First-principles data

When In1 Mg2 N1 [P63/mmc, hexagonal] is calculated with DFT (r2SCAN), the mass density is 4.35 g/cc, the energy relative to the most stable decomposition products is 55 meV per atom, the E_coh is 3.22 eV per atom and the density of states at the Fermi level is 0.26 per eV per atom.

We ran DFT (r2SCAN) on Hf2SiAs3 [P-4m2] and found that its ΔHf is -0.81 eV per atom.